{"formula": "CaMgO4", "sg": "P21/c, No. 14", "case": "(001) facet, 7.8 Å thick", "xc": "DFT-PBEsol", "ionization potential [eV]": 4.58}
{"formula": "Al4GeO8", "sg": "C2/m, No. 12", "case": "(001) facet, 22.9 Å thick", "xc": "DFT-r2SCAN", "ionization potential [eV]": 6.92}
{"formula": "CaAlAs", "sg": "P3m1, No. 156", "case": "(11-20) facet, 9.9 Å thick", "xc": "DFT-r2SCAN", "ionization potential [eV]": 3.68}
{"formula": "BiSb5Te9", "sg": "Cm, No. 8", "case": "two-dimensional (2D) nanosheet, number of layers: 1", "xc": "r2SCAN+D3(BJ)", "ionization potential [eV]": 5.13}